First-principles data

chlorine impurity at the (11-21)[1-100] symmetric tilt boundary in hexagonal close-packed ruthenium, substitutional solute on the Ru sublattice at the boundary plane, 0.84 nm²/solute by DFT (r2SCAN) (remark: this method missed its lab check) -> segregation energy from a substitutional site in bulk Ru (negative if bound) -0.90 eV